Crystal & Space group & Case & Functional & Density of states within about 0.4 eV of the Fermi level [states/eV per atom] \\
\hline
orthorhombic scandium phosphide Sc$_3$P$_2$ & #62 & As-on-P substitution (7-fold site), 1-in-16 replacement & PBEsol & 0.757 \\